{"formula": "ordered Rb₀.₅K₀.₅Te", "sg": "Pbam", "xc": "r²SCAN+rVV10", "calculated Kane energy EP of the lowest direct interband transition [eV]": 0.00}
{"formula": "Ag₂Pb₂Te₂Se", "sg": "R-3m", "xc": "r²SCAN+rVV10", "calculated density [g cm⁻³]": 8.11, "signed distance to the hull of all other phases (positive above) [meV atom⁻¹]": 20, "E_coh per atom [eV atom⁻¹]": 3.24}
{"formula": "ZrSnO₄", "sg": "P2/c", "case": "temperature: 300", "xc": "r²SCAN", "phonon thermal conductivity κph in the direction where it is highest, from the Boltzmann equation with r2SCAN at 300 K [W m-1 K-1]": 14.25, "average LTC at 300 K excluding isotope scattering, from r2SCAN Boltzmann transport calculations [W m-1 K-1]": 12.72, "Γ_4ph/Γ_total of heat-carrying phonons at 300 K (r2SCAN, BTE) [%]": 2.6, "phonon mean free path at 50% cumulative lattice thermal conductivity at 300 K (BTE, r2SCAN) [nm]": 49.3, "κ_lat along the a axis at 300 K from the phonon Boltzmann equation in r2SCAN [W m-1 K-1]": 14.13, "b-axis lattice thermal conductivity at 300 K from the Boltzmann transport equation with r2SCAN [W m-1 K-1]": 10.30}
{"formula": "NaTlBi₂", "sg": "P-3m1", "xc": "r²SCAN+rVV10", "V/N [A^3/atom]": 33.2}
{"formula": "SnBi₂Sb₂(0001) surface", "sg": "R-3m", "xc": "r²SCAN+rVV10", "work function [eV]": 4.16}
{"formula": "YSc₂Ti₃B₁₂", "sg": "P6/mmm", "xc": "r²SCAN", "enthalpy of formation [eV atom⁻¹]": -0.95}
{"formula": "HfSnC6", "sg": "P63mc", "xc": "r²SCAN", "hydrostatic piezoelectric strain constant [pC/N]": 11.2, "minimum principal piezoelectric strain coefficient for a field along the polar axis [pC/N]": -1.9, "largest shear piezoelectric strain constant [pC/N]": 5.9, "k²_max (thickness-shear mode) [%]": 0.4}
{"formula": "C₁₁H₉BN₂F₄", "sg": "P1", "xc": "r²SCAN+rVV10", "net spin moment [μB/atom]": 0.00}
{"formula": "PbTi₂O₅", "sg": "Pbam", "case": "temperature: 300", "xc": "HSE", "HSE06 lattice thermal conductivity κ_lat in the c direction at 300 K from the phonon Boltzmann equation [W m-1 K-1]": 1.95}
{"formula": "ZnBiSb", "sg": "P4₁2₁2", "case": "temperature: 300", "xc": "r²SCAN", "phonon thermal conductivity κph in the direction where it is highest, from the Boltzmann equation with r2SCAN at 300 K [W m-1 K-1]": 4.05, "average LTC at 300 K excluding isotope scattering, from r2SCAN Boltzmann transport calculations [W m-1 K-1]": 3.76, "Γ_4ph/Γ_total of heat-carrying phonons at 300 K (r2SCAN, BTE) [%]": 10.7, "phonon mean free path at 50% cumulative lattice thermal conductivity at 300 K (BTE, r2SCAN) [nm]": 221.3, "κ_lat along the a axis at 300 K from the phonon Boltzmann equation in r2SCAN [W m-1 K-1]": 4.05, "b-axis lattice thermal conductivity at 300 K from the Boltzmann transport equation with r2SCAN [W m-1 K-1]": 4.05}
{"formula": "TlInSe2", "sg": "R-3m", "xc": "perturbation theory (r²SCAN)", "optical dielectric constant (AMSET input)": 11.0}
{"formula": "Ti₃O₂NF₃", "sg": "Cmmm", "xc": "r²SCAN", "enthalpy of formation [eV atom⁻¹]": -3.15}